According to RPBE-D3//r2SCAN+rVV10, EtSH adsorbed on bare 4H-SiC(11-20) (coverage 0.93 per nm², reacted: split into C2H5S (on Si) and H (on C), 1 S-H bond opened) (remark: the same calculation in r2SCAN+rVV10 missed its lab check; other products may be lower) has a reactive adsorption energy from the gas (negative if exothermic) of -2.97 eV.

According to DFT-HSE06, V_O defect in the interface region of a-La<sub>2</sub>O<sub>3</sub> on a-SiO<sub>2</sub> (d = 0.5 Å from interface 1 into a-La<sub>2</sub>O<sub>3</sub>, first shell 2 La / 1 Si) (remark: one site in one model; not converged with the cell's size; this method missed its lab check; includes rebonding) has a vertical defect level above the valence band edge of amorphous La<sub>2</sub>O<sub>3</sub>, charge state +1 to 0 of 4.67 eV, a lattice relaxation energy following the vertical +1 → 0 transition of 2.53 eV, a vertical defect level above the valence band edge of amorphous La<sub>2</sub>O<sub>3</sub>, charge state 0 to +1 of 0.35 eV, a lattice relaxation energy following the vertical 0 → +1 transition of 1.80 eV and a configuration coordinate displacement ΔQ for the +1/0 transition of 16.7 amu^½ Å.

At the LAK on r2SCAN geometries level, a Ga atom (bonded to 4 O at 1.80 to 1.94 Å) in a-In–Ga–Zn–O with cation ratio In:Ga:Zn = 2:3:1 (defect-free, melt-quenched sample 5) (remark: such values missed their lab check; a learned potential made the glass) shows a ⁷¹Ga QCC (C_Q) of 26.2 MHz.

According to DFT-r2SCAN, the P–Si complex (P<sub>Si</sub>–Si<sub>Hf</sub>) in hafnon (hafnium silicate) (charge +1, atom: Si with 5 O at 1.75 to 1.88 Å and 1 Si at 2.56 Å, part of the defect) has a net Bader charge on Si in the ground state of 3.19 e and a change in Si Bader charge relative to the perfect crystal of 0.00 e.

According to DFT-r2SCAN, the vacancy–H complex (v<sub>Ge</sub>–H<sub>i</sub>) in argutite (germania) (q = -3, point group Cs) has a length of the defect's H-O bond of 0.988 Å, a H...O separation between the hydrogen of the defect and the closest acceptor it points towards of 2.074 Å and a net μ<sub>spin</sub> of 0 μ_B.

At the PBEsol ΔSCF on r2SCAN+rVV10 geometries level, a C atom (bonded to 3 H and C; one of 2 alike) of intact adsorbed iPrOH on bare (111)-oriented palladium surface (areal coverage of 0.95 per square nanometer) shows a C 1s core-level binding energy relative to E<sub>F</sub> (calibrated against one experimental peak) of 284.17 eV.

According to DFT-r2SCAN, ruthenium monosilicide in No. 221 (constant hydrostatic P = 8 GPa, tension ∥ [111], other σ<sub>ij</sub> relaxed, σ and ε referenced to the state under P alone) (remark: past the first instability in r2SCAN) has a ΔH at tensile strain ε = 10% of 80.1 meV atom⁻¹, a ΔH at tensile strain ε = 12.5% of 117.4 meV atom⁻¹, a ΔH at tensile strain ε = 15% of 157.6 meV atom⁻¹, a ΔH at tensile strain ε = 17.5% of 199.5 meV atom⁻¹, a ΔH at tensile strain ε = 20% of 242.0 meV atom⁻¹ and a ΔH at tensile strain ε = 22.5% of 284.5 meV atom⁻¹.

According to one-shot HSE06 on r2SCAN+rVV10 orbitals and geometries, a freestanding (001)-oriented monoclinic Hf<sub>0.5</sub>Zr<sub>0.5</sub>O<sub>2</sub> (P21/c) thin film with a thickness of 6 cation layers (Hf and Zr on alternating planes, 2×1 lateral cell, bare faces, 2 Lu_Hf + 1 V_O in each 53 Å² cell, dopants in the outermost cation plane of the face that had the lower vacuum level prior to doping) (remark: not checked against measurements; the k-mesh can miss a band edge; 4f levels left out) has a vacuum level minus VBM at the face whose vacuum level was higher before doping of 8.53 eV, an IP (face with the lower vacuum level prior to doping) of 7.65 eV, an EA on the side with the higher vacuum level before dopant incorporation of 3.27 eV, an electron affinity at the face with the lower vacuum level before doping of 2.39 eV and a computed band-gap energy (counting any surface states) of 5.26 eV.

At the r2SCAN+rVV10 level, a C atom (in C4F5; bonded to 2 F and C; C-F 1.32 Å, C-C 1.33 Å) of reacted hexafluorobutadiene (split into C4F5 (on O) and F (on Hf)) on aminated m-HfO<sub>2</sub>(001) with 3.8 bridging NH<sub>2</sub>/nm² and 3.8 bridging OH/nm² (areal coverage of 0.95 per square nanometer) (remark: the surface is metastable, as it has a lower form; other products may be lower) shows a height h above the top non-H atom of the adsorbate-free slab of 2.8 Å.

According to ωB97M-V/C-PCM//B3LYP-D4, the aqueous cleavage of the Si-H bond of SiH2(CH3)-H (a cluster model of hydrogen-rich SiC or SiCO) by F⁻ (3 further explicit waters, etchant at 1 mol/L, associative path) (remark: this method missed its lab check; the change with temperature is unreliable) has a log10 of the Eyring rate constant per bond (s⁻¹) at 80 °C and 1 M etchant of -4.2.

At the DFT-r2SCAN level, Mg on In's site next to P on In's site in zinc-blende InP in F-43m (charge 0, C1 symmetry, local vibrational mode: the 11th highest of 12 found about its light atoms, in a phonon gap) (remark: further local modes may be missing) shows a fractional contribution of the defect's phosphorus atom to the kinetic energy of the mode of 0.23, a fractional contribution of the defect's magnesium atom to the kinetic energy of the mode of 0.14, a kinetic energy distribution (KED) fraction for one phosphorus atom 2.51 Å from the defect's magnesium of 0.06, a squared amplitude of the mode's normalized mass-weighted eigenvector on one P atom 2.61 Å from the defect's P of 0.06, a squared amplitude of the mode's normalized mass-weighted eigenvector on one P atom 2.30 Å from the defect's P of 0.05 and a largest single-atom fractional contribution to the kinetic energy of the mode among 3 nearby indium atoms of 0.04.

At the r2SCAN ΔSCF on r2SCAN+rVV10 geometries level, a Cl atom (bonded to Si of the surface) of reacted SiH2Cl2 (split into ClH2Si (on Si) and Cl (on Si)) on bare Si(111), with adatoms and rest atoms (2×2) (coverage 0.65 per nm²) (remark: its lab check passed, but had no case like this; the real surface's full reconstruction is left out; other products may be lower) shows a Cl 2p3/2 binding energy (referenced to the vacuum level of the adsorbate-free surface, calibrated to one measured line) of 203.76 eV.

At the r2SCAN+rVV10 level, rutile-structured TiO<sub>2</sub> with Ti-site co-substitution of 1 Pb and 2 Ta per 16-f.u. supercell (energetically most favorable arrangement found, stress-free (P1), referred to the ideal rutile cell with a ≤ b) (remark: not checked against measurements; the rutile cell can't hold a distortion that may lower it; undoped rutile TiO2 comes out much too soft; includes local shifts around the defects) shows a polar displacement parallel to a averaged over titanium sites of 0.014 Å, a b component of the average Ti polar displacement of 0.023 Å and a c component of the average Ti polar displacement of 0.002 Å.

At the DFT (LDA) level, flat-constrained layered hexagonal Zn<sub>0.67</sub>Mg<sub>0.33</sub>O with 2.08% Se substitution on the anion sublattice (0 GPa, Zn<sub>32</sub>Mg<sub>16</sub>O<sub>47</sub>Se quasirandom supercell, single configuration) (remark: not checked against measurements) shows an E − E<sub>wz</sub> of 71.6 meV per formula unit.

At the ωB97X-D3(BJ) level, the activated complex in the gas-phase protolytic reaction between TaH<sub>2</sub>Br<sub>3</sub> and H<sub>2</sub> that yields TaH<sub>3</sub>Br<sub>2</sub> and HBr (on the S = 0 spin surface) shows a d(H–Br) of the forming bond of 1.45 Å and a BO_Mayer(H–Br) of the forming bond of 0.86.

At the PBE0-D3(BJ)/SMD//B3LYP-D4 level, the SiH<sub>3</sub>-H + H<sub>2</sub>SO<sub>5</sub> reaction (Si–H oxidation, aqueous) (concerted oxidation pathway, 3 extra explicit waters, 1 mol L⁻¹ pre-associated etchant) (remark: this method missed its lab check; B3LYP-D4 and ωB97M-V disagree, so the saddle may be misplaced) shows a ΔG‡ at 25 °C (maximum rise in G from the reactants or any prior minimum) of 122.3 kJ/mol and a log10 of the reaction rate per bond in 1/s from the Eyring equation at 25 °C with the preassociated etchant complex at 1 M of -8.6.

According to DFT-r2SCAN, a suspended (112)-oriented film, 1.09 nm in thickness, of niobium phosphide in No. 109 (10 atomic planes, different top and bottom terminations (top: Nb), ordered array of 3.4 F adatoms per nm² on the upper surface) (remark: magnetic here, unlike the bulk, perhaps spuriously; functionals differ widely on its moments) has a max. site magnetic moment of 0.38 μ_B, a lowest signed atom-resolved magnetic moment (positive along the largest moment) of -0.02 μ_B and a summed site magnetic moments Σm_i per 21-atom cell of 0.52 μ_B.

At the DFT-HSE06 level, an interstitial Ag atom (Ag<sub>i</sub>) in HZO in No. 4 (ordered alloy, chemical potentials referenced to the elemental phases) (remark: a lower state may be missing; not checked against measurements) shows a formation energy for E<sub>F</sub> in the middle of the band gap of 5.80 eV, a stable charge state q at midgap E<sub>F</sub> of 1 e, an E<sub>f</sub>(q = +3, E<sub>F</sub> = E<sub>VBM</sub>) of 0.83 eV, an E<sub>f</sub>(q = +2, E<sub>F</sub> = E<sub>VBM</sub>) of 1.64 eV and an E<sub>f</sub>(q = +1, E<sub>F</sub> = E<sub>VBM</sub>) of 2.93 eV.

According to DFT-r2SCAN, an O atom (bonded to 1 In and 2 Ga; 3.06 Å from the defect) at interstitial H (charge -1; as H on metal; nearest metals Ga at 1.5 Å, Ga at 2.6 Å, Ga at 2.8 Å, Ga at 3.4 Å and Zn at 3.4 Å) in amorphous In-Ga-Zn oxide (In:Ga:Zn = 1:2:1) (remark: not checked against measurements; a learned potential made the glass; usually not the lowest form at this charge; includes a lasting rearrangement of the glass; without the cell's charged background, about 0.2 eV higher per unit of positive charge; with the core hole its sign may differ) has an O 1s XPS binding energy shift (initial-state approximation) referenced to the mean of all O sites in the defect-free film of 0.17 eV and an initial-state oxygen 1s core-electron binding energy minus that of the same atom without the defect of 0.24 eV.

At the rev-vdW-DF2 level, the band of the antisymmetric N-C stretch of CH3 bonded to N (3 modes per cell) at the reacting site after the step O-H* + Hf(NMe2)4 → O-Hf(NMe2)3* + HNMe2 on Ge(100)-(2×1), with one OH and one H on each dimer, and every OH on the same side of the row (1.3 nm² cell) (remark: the product may have lower forms) shows an average bond length for the stretching mode of 1.456 Å.

At the RPBE ΔSCF on r2SCAN+rVV10 geometries level, a C atom (in C2H5; bonded to 2 H and C, and to Pt of the surface; one of 2 alike) of the adsorbed product of the step ZnEt* → Zn* + Et* (earlier: ZnEt2 dissociates at its bond to Et) on bare Pt(111) (coverage 0.94 per nm²) (remark: its lab check passed, but had no case like this; the program warned about the relaxation's electronic state; the product may have lower forms) shows a C 1s core-level binding energy relative to E<sub>F</sub> (calibrated against one experimental peak) of 283.29 eV.

At the DFT-PBEsol level, defect-free CsCl-type RhAl (uniaxially strained normal to (111) at 0 K, clamped laterally, no shear deformation, smallest cell, slip suppressed by construction) (remark: not checked against measurements) shows a highest normal stress reached in ideal tensile deformation of 30.3 GPa.

According to RPBE//rev-vdW-DF2, CH2C(O)CHCCCH adsorbed on Rh(100) (remark: the same calculation in rev-vdW-DF2 missed its lab check) has a formation energy w.r.t. CH<sub>4</sub>(g) + H<sub>2</sub>O(g) + H<sub>2</sub>(g) of 8.37 eV.

At the PBEsol on r2SCAN geometries level, interstitial Ta in amorphous Si<sub>3</sub>N<sub>4</sub> (net charge +4, Fermi energy at midgap, cell average over ground-state sites) (remark: not checked against measurements; a learned potential made the glass; the guest binds to a flaw of the glass in some cells; this method may prefer other sites) shows an E<sub>sol</sub> (ref. bulk Ta) of 4.62 eV and a solution energy with a gas-phase Ta atom as reference of -4.31 eV.

According to G0W0@ωB97X-D3(BJ)//ωB97X-D3(BJ), gaseous IrBr(CO)2 (name: bromodicarbonyliridium) (remark: not checked against measurements) has a vertical ionization energy from occupied level 13 (counted from the HOMO, degenerate levels as one) of 24.0 eV and a vertical ionization energy from occupied level 14 (counted from the HOMO, degenerate levels as one) of 35.4 eV.

At the DFT-r2SCAN level, (V_N + H) near the interface of polar-oriented GaN with overlying Si<sub>3</sub>N<sub>4</sub> (1.5 Å inside the a-Si<sub>3</sub>N<sub>4</sub> layer, measured from interface 1 with the Ga-face (0001) of GaN) (remark: one site in one model; the defect moves or rebonds away from this site; the passivant doesn't stay bonded at the defect; not checked against measurements) shows an E<sub>b</sub>,H (positive if bound) w.r.t. interstitial H 1.8 Å into amorphous Si<sub>3</sub>N<sub>4</sub> at E<sub>F</sub> = E<sub>V</sub>(GaN) of -1.28 eV, a H binding energy, E<sub>F</sub> at the center of the GaN band gap, reference interstitial H 1.8 Å into amorphous Si<sub>3</sub>N<sub>4</sub>, positive when bound of -0.82 eV and an energy gained by binding H, relative to interstitial H 1.8 Å into a-Si<sub>3</sub>N<sub>4</sub>, for E<sub>F</sub> at the GaN conduction-band edge of 0.16 eV.

At the LAK on r2SCAN geometries level, a Zn atom (bonded to 5 O; to 4 O without the defect; 2.50 Å from the defect) at interstitial H (charge -1; as a hydroxyl; nearest metals Zn at 2.5 Å, Zn at 2.7 Å, In at 2.7 Å, In at 3.0 Å and In at 3.0 Å) in a-In-Zn-O (cation ratio In:Zn = 2:1) (remark: such values missed their lab check; a learned potential made the glass; the structure isn't a minimum in HSE06; it may ionize in a larger cell; metals trap two of the electrons, and in HSE06 such forms are almost never as stable as charge +1; includes a lasting rearrangement of the glass) shows a ⁶⁷Zn quadrupole coupling C_Q (eQV_zz/h) of 22.4 MHz.

According to r2SCAN+rVV10, a vacuum-separated ZrO<sub>2</sub> (010) slab containing 6 cation planes and constructed from the nonpolar orthorhombic structure (space group Pbcn) (indexed with a = 5.0 Å, b = 5.6 Å, c = 5.2 Å, coverage of 1 H<sub>2</sub>O per 26 Å² on each surface) (remark: not checked against measurements; the Pbcn crystal isn't quite a minimum; it may have no barrier to the lower form; only metastable) has a relative energy ΔE taking the bulk m-phase (P21/c) and isolated H<sub>2</sub>O at 0 K as zero of 342.9 meV per cation and an excess energy over the most stable geometry identified for the same slab of 164 meV per cation.

According to r2SCAN+rVV10//rev-vdW-DF2, the reaction Co(Me-amd)2* → Co(CH3NC(CH3)NCH2)(Me-amd)* + H* on Co/Si-terminated CoSi(100) precovered with 10.2 H per nm² (1.56 nm² cell, Me-amd: N,N'-dimethylacetamidinate) (remark: the same calculation in rev-vdW-DF2 missed its lab check on clean surfaces' barriers; the energy of spin polarization is rev-vdW-DF2's; the barrier may be far too high, as the path may not begin at the reactant's lowest pose; the slab's lower magnetic state isn't used; may be bound too weakly, as this method favours another spin) has a forward activation barrier from the adsorbed reactant of 1.87 eV.

At the DFT-HSE06 level, a P atom occupying a Zr lattice site (P<sub>Zr</sub>) in antiferroelectric PZO (remark: the host's gap is unsure; this method missed its lab check) shows an E<sub>c</sub> − ε(-/+) of 0.64 eV.

According to DFT-HSE06, the C–vacancy complex (C<sub>Si</sub>–v<sub>O</sub>) in α-quartz silica (spin-polarized, total moment 0 μB at charge state +2 and 1 μB at charge state +1, not the lowest-energy structure but a metastable one at charge state +1) (remark: one charge is never the lowest (negative U); an unsure charge correction; such energies were too low in their lab check) has a vertical emission energy for recombination of a conduction band electron with the defect in charge state +2 of 1.34 eV, a vertical optical transition energy for electron ionization at q = +1 of 6.04 eV, a vertical transition energy for radiative hole capture, initial charge state +1 of 1.78 eV and a vertical optical ionization energy, hole to the valence band, initial charge state +2 of 6.48 eV.

According to DFT-r2SCAN, an O atom (bonded to 4 In; 3.76 Å from the defect) at interstitial H (charge -1; as a hydroxyl; nearest metals In at 2.5 Å, In at 2.7 Å, In at 2.8 Å, Ga at 2.8 Å and Ga at 2.9 Å) in amorphous In-Ga-Zn oxide (In:Ga:Zn = 10:1:1) (remark: not checked against measurements; a learned potential made the glass; it may ionize in a larger cell; metals trap two of the electrons, and in HSE06 such forms are almost never as stable as charge +1; without the cell's charged background, about 0.2 eV higher per unit of positive charge; with the core hole its sign may differ) has an O 1s XPS binding energy shift (initial-state approximation) referenced to the mean of all O sites in the defect-free film of -0.23 eV and an initial-state oxygen 1s core-electron binding energy minus that of the same atom without the defect of 0.06 eV.